1. RbLiSe (P4/nmm), -2.4% uniaxial strain along [100]: PET-OMat-S+D3(BJ) (machine-learned potential) volume per atom 25 Å^3/atom
2. Mn₂Pd₅Si (Pbam, orthorhombic): MACE-MPA-0 (machine-learned potential) (remark: not the ground state) bulk modulus B 157 GPa
3. carbon dioxide-III, at 1 gigapascals: EV93 directionally averaged hole effective mass (harmonic mean) 2.960 m_e
4. NiIrCu6 (P4/mmm): MS-B86bl DOS within ~0.2 eV of EF 0.740 states/eV per atom
5. C3H5F5NNb (Pna21): rVV10 formation enthalpy -1.4 eV/atom
6. Ag₇Au (C2/m, monoclinic): vdW-DF3-opt2 (remark: doubtful: it includes the strain energy of another functional's geometry) formation enthalpy 0.0 eV/atom
7. SrCF (C2/m, monoclinic), biaxially strained by -4.5% in the (001) plane: GW (G0W0 from HSE06) calculated band gap 6.8 eV
8. ScICl (P1), +1.5% biaxial strain in the (001) plane: r2SCAN+D3(BJ) longest Cl–X distance (X = first-shell neighbor) 2.687 Å
9. Ag3CuSe2 (R32), -1.5% biaxial strain in the (11-20) plane: HSE03 calculated band gap 0.3 eV
10. Zr₃B₄ (Immm, orthorhombic): r2SCAN meta-GGA DOS within ~0.2 eV of EF 0.441 states/eV per atom
11. FeCo2Sn (P4/mmm), -1.6% biaxial strain in the (001) plane: DFT (PBEsol) volume per atom 13 Å^3/atom
12. antifluorite Mg2Ge (Fm-3m), +1% biaxial strain in the (111) plane: optB88-vdW calculated band gap 0.4 eV; vs lab value: unstrained Mg2Ge (CaF2 type, Fm-3m): band gap = 0.57 eV (indirect, optical)
13. ThTlAuSe₃ (Cmcm, orthorhombic): r2SCAN meta-GGA density 8.518 g/cm³, ⟨dNN⟩ 2.797 Å, a 4.259 Å, b lattice parameter 14.55 Å, lattice constant c 10.95 Å, mean bond length between the Au site and its 4 nearest neighbours 2.652 Å
14. C6H16O14 (P-1), -1.5% biaxial strain in the (001) plane: HISS calculated band gap 7.8 eV
15. YGe3 (Cmcm), at 6 GPa: HSE06 hybrid DFT DOS within ~0.2 eV of EF 0.276 states/eV per atom
16. Ba₄Zn₆TlCdSn₈ (I4̄2m, tetragonal): DFT (PBEsol) formation enthalpy -0.4 eV/atom